Simulation summary

| compound | symmetry | system | theory | remark | result |
|---|---|---|---|---|---|
| monoclinic zirconia | - | complex of an interstitial F atom and an interstitial H atom, charge -1, spin 1/2, about C1 symmetry, nucleus: F with 3 Zr at 2.11 to 2.48 Å and 2 O at 2.26 to 2.27 Å, part of the defect, 3.43 Å from the atom with the most spin | PBEsol on HSE06 geometries | this charge is never the stable one; in a test radical the isotropic part was over 25% off the all-electron value | ¹⁹F isotropic hfc constant 3.39 MHz; anisotropic ¹⁹F hyperfine constant b (A∥ = a + 2b) 2.94 MHz |
| baddeleyite-type hafnium oxide | - | complex of C incorporated on the O sublattice and an interstitial F atom, charge 0, spin 1/2, on the O site with 3 Hf at a mean 2.08 Å, about C1 symmetry, nucleus: F with 3 Hf at 2.17 to 2.45 Å and 1 O at 2.48 Å, part of the defect, 2.53 Å from the atom with the most spin | PBEsol on HSE06 geometries | a lower, rearranged state exists; in a test radical the isotropic part was over 25% off the all-electron value | ¹⁹F isotropic hfc constant 151 MHz; anisotropic ¹⁹F hyperfine constant b (A∥ = a + 2b) 38.0 MHz |
| 4H-SiC | P63mc | F on C's site next to a vacancy of Si, 4H polytype, charge +2, spin 3/2, on the hexagonal site of Si and the quasi-cubic site of C, about Cs symmetry, nucleus: F with 2 Si at 1.89 to 1.90 Å, part of the defect, 3.29 Å from the atom with the most spin | r2SCAN on HSE06 geometries | a state with opposed spins is lower; not HSE06's ground state; in a test radical the isotropic part was over 25% off the all-electron value | ¹⁹F isotropic hfc constant 7.41 MHz; anisotropic ¹⁹F hyperfine constant b (A∥ = a + 2b) 4.62 MHz |
| α-quartz silica | - | complex of C incorporated on the Si sublattice and F incorporated on the O sublattice, charge 0, spin 1/2, about C1 symmetry, nucleus: F with 1 Si at 1.58 Å, part of the defect, 2.85 Å from the atom with the most spin | DD-PBE0 on HSE06 geometries | - | ¹⁹F isotropic hfc constant 15.1 MHz; anisotropic ¹⁹F hyperfine constant b (A∥ = a + 2b) 2.26 MHz; Voronoi atomic spin population ρ 0.002 electrons |
| bixbyite indium oxide | - | complex of an interstitial F atom and an interstitial F atom, charge -1, spin 1/2, about C1 symmetry, nucleus: F with 2 In at 2.12 to 2.16 Å and 1 O at 2.31 Å, part of the defect, 2.31 Å from the atom with the most spin | DD-PBE0 on HSE06 geometries | - | ¹⁹F isotropic hfc constant 107 MHz; anisotropic ¹⁹F hyperfine constant b (A∥ = a + 2b) 120 MHz; Voronoi atomic spin population ρ 0.057 electrons |
| c-silicon | - | complex of substitutional Zn and an interstitial F atom, charge 0, spin 1/2, about Cs symmetry, nucleus: F with 1 Si at 1.65 Å and 1 Zn at 2.07 Å, part of the defect, 2.89 Å from the atom with the most spin | DD-PBE0 on HSE06 geometries | - | ¹⁹F isotropic hfc constant 47.0 MHz; anisotropic ¹⁹F hyperfine constant b (A∥ = a + 2b) 10.5 MHz; Voronoi atomic spin population ρ 0.017 electrons |
| alpha-alumina | R-3c | complex of F incorporated on the O sublattice and an Al vacancy, charge -1, spin 1/2, about C1 symmetry, nucleus: F with 3 Al at 1.84 to 2.05 Å, part of the defect, 3.1 Å from the atom with the most spin | r2SCAN on HSE06 geometries | in a test radical the isotropic part was over 25% off the all-electron value | ¹⁹F isotropic hfc constant -3.54 MHz; anisotropic ¹⁹F hyperfine constant b (A∥ = a + 2b) 2.69 MHz |
| monoclinic IGZO | P2/m | interstitial F atom, Ga and Zn ordered in rows, charge 0, spin 1/2, about Cs symmetry, nucleus: F with 2 Zn at 1.93 Å and 1 Ga at 2.03 Å, part of the defect, 2.31 Å from the atom with the most spin | PBEsol on HSE06 geometries | in a test radical the isotropic part was over 25% off the all-electron value | ¹⁹F isotropic hfc constant 73.5 MHz; anisotropic ¹⁹F hyperfine constant b (A∥ = a + 2b) 70.5 MHz |
| orthorhombic disilicon dinitride oxide | Cmc2$_1$ | complex of F incorporated on the O sublattice and a Si vacancy, charge -1, spin 1, about C1 symmetry, nucleus: F with 1 Si at 1.58 Å, part of the defect, 3.01 Å from the atom with the most spin | DD-PBE0 on HSE06 geometries | - | ¹⁹F isotropic hfc constant -5.09 MHz; anisotropic ¹⁹F hyperfine constant b (A∥ = a + 2b) 2.21 MHz; Voronoi atomic spin population ρ 0.001 electrons |
| wurtzite gallium nitride | P6$_3$mc | complex of P incorporated on the N sublattice and an interstitial F atom, charge 0, spin 1/2, about Cs symmetry, nucleus: F with 1 P at 2.07 Å, 3 Ga at 2.08 to 2.11 Å and 2 N at 2.36 Å, part of the defect, 2.07 Å from the atom with the most spin | DD-PBE0 on HSE06 geometries | this charge is never the stable one | ¹⁹F isotropic hfc constant 536 MHz; anisotropic ¹⁹F hyperfine constant b (A∥ = a + 2b) 256 MHz; Voronoi atomic spin population ρ 0.133 electrons |
| zinc-blende Si$_{0.5}$Ge$_{0.5}$ | F-43m | complex of a Ge vacancy and an interstitial F atom, an ordered alloy, charge -2, spin 1/2, about Cs symmetry, nucleus: F with 1 Si at 1.62 Å, part of the defect, 2.77 Å from the atom with the most spin | PBEsol on HSE06 geometries | rough, as it's sensitive to the k-mesh; in a test radical the isotropic part was over 25% off the all-electron value | ¹⁹F isotropic hfc constant -1.00 MHz; anisotropic ¹⁹F hyperfine constant b (A∥ = a + 2b) 6.27 MHz |
| hafnon (hafnium silicate) | - | F incorporated on the O sublattice, charge 0, spin 1/2, about Cs symmetry, nucleus: F with 2 Hf at 2.09 to 2.24 Å and 1 O at 2.39 Å, part of the defect, 2.56 Å from the atom with the most spin | PBEsol on HSE06 geometries | this charge is never the stable one; in a test radical the isotropic part was over 25% off the all-electron value | ¹⁹F isotropic hfc constant -0.95 MHz; anisotropic ¹⁹F hyperfine constant b (A∥ = a + 2b) 1.73 MHz |